Simulation summary

Within rev-vdW-DF2, monoclinic SnGe<sub>3</sub>AsS<sub>2</sub>Cl (space group Pm, #6) (remark: doubtful: the cell and its end members may not have kept one structure) is found to have an energy of mixing from Sn4AsS2Cl and Ge4AsS2Cl in the Pm structure of 36.67 meV/atom.